DFT results

With PBEsol, we obtain for BaSr2SnN in P4/mmm a density of states within about 0.2 eV of the Fermi level of 0.984 states/eV per atom, a shear modulus (Hill average) of 25.30 GPa, a Young's modulus (Hill average) of 62.89 GPa, an elastic constant C11 of 78.13 GPa, an elastic constant C12 of 26.15 GPa and an elastic constant C13 of 26.76 GPa. Calculations on CrSnO2 in P6_3/mmc ((11-20) plane strained biaxially by +1.5%, remaining dimensions unchanged) with HISS yield a density of states within about 0.2 eV of the Fermi level of 0.079 states/eV per atom, a spin polarisation near the Fermi level of -1.17 %, a largest spin moment on one atom of 2.674 μB, an energy relative to the unstrained cell of 6.607 meV/atom and a mean in-plane stress, positive in tension of 5.474 GPa. Calculations on cubic titanium trialuminide ((001)-plane biaxial strain: +1%) with LDA yield a density of states within about 0.2 eV of the Fermi level of 0.607 states/eV per atom and a mean Fermi velocity of 5.104 10⁵ m/s. With r²SCAN, we obtain for Ta2Ru in I4/mmm a density of states within about 0.2 eV of the Fermi level of 0.879 states/eV per atom, a mean Fermi velocity of 3.825 10⁵ m/s, a Drude plasma energy (mean over directions) of 5.720 eV, a Drude plasma energy (in the basal plane) of 6.134 eV, a Drude plasma energy (along c) of 4.785 eV and a resistivity times mean free path, ρλ (mean over directions) of 8.703 10⁻¹⁶ Ω m². Calculations on LaPt2GaGe in I4mm with HSE06 yield a density of states within about 0.2 eV of the Fermi level of 0.530 states/eV per atom. With vdW-DF3-opt2, we obtain for HfGa5 in Cmmm (in the HfAl5 lattice) a density of states within about 0.2 eV of the Fermi level of 0.467 states/eV per atom. Calculations on CaTi2Ir2 in I4/mmm (at a pressure of 2.5 GPa) with optB88-vdW yield a density of states within about 0.2 eV of the Fermi level of 0.831 states/eV per atom. With LDA, we obtain for HfAs in R3m a density of states within about 0.2 eV of the Fermi level of 0.208 states/eV per atom. Calculations on Nb5Mo in Cmmm with LDA yield a density of states within about 0.2 eV of the Fermi level of 1.205 states/eV per atom. With AM05, we obtain for MnPt5 in Cmmm a density of states within about 0.2 eV of the Fermi level of 1.087 states/eV per atom, a spin polarisation near the Fermi level of 21.26 % and a largest spin moment on one atom of 3.685 μB. With SCAN, we obtain for VTiSiGe3 in C2 a density of states within about 0.2 eV of the Fermi level of 0.387 states/eV per atom. Calculations on Ti2TaAu in Ama2 with r²SCAN (remark: doubtful: the average over energy may be far from the value at the Fermi level itself, and can even change the other way) yield a density of states within about 0.2 eV of the Fermi level of 0.655 states/eV per atom. With r²SCAN, we obtain for Nb2Pt in I4/mcm (at a pressure of 3 GPa) a density of states within about 0.2 eV of the Fermi level of 0.864 states/eV per atom. Calculations on Au4SnSiBi4 in Pm ((001)-plane biaxial strain: -0.75%) with LDA yield a density of states within about 0.2 eV of the Fermi level of 0.468 states/eV per atom. With HSE06, we obtain for Ti3PdAg2 in P4/mmm a density of states within about 0.2 eV of the Fermi level of 0.553 states/eV per atom, a spin polarisation near the Fermi level of -5.94 % and a largest spin moment on one atom of 1.085 μB. With GFN1-xTB (tight binding), we obtain for TiS (titanium monosulphide) in P-6m2 a density of states within about 0.2 eV of the Fermi level of 2.166 states/eV per atom and a mean Fermi velocity of 0.593 10⁵ m/s.